* RbFe2P2 in No. 139, Li(i) defect: DFT-r2SCAN (remark: may include the filling of a band) binding energy of one added Li atom -0.01 eV, voltage for one added Li atom -0.01 V
* orthorhombic lutetium molybdate, Li(i) defect: DFT-r2SCAN binding energy of one added Li atom 1.03 eV, voltage for one added Li atom 1.03 V, volume that one added Li atom takes up -26.4 Å³, change of the cell's net moment with one Li atom added 1 μB
* Ca3Ga2Sn2 in No. 71, Li(i) defect: DFT-r2SCAN binding energy of one added Li atom -0.61 eV, voltage for one added Li atom -0.61 V, volume that one added Li atom takes up 10.7 Å³, change of the cell's net moment with one Li atom added 0.00 μB
* HoY3Fe4Ge8O28 in P1, interstitial Li: r2SCAN+U (remark: 4f moments left out) binding energy of one added Li atom 1.60 eV, voltage for one added Li atom 1.60 V, volume that one added Li atom takes up 12.9 Å³, change of the cell's net moment with one Li atom added 1 μB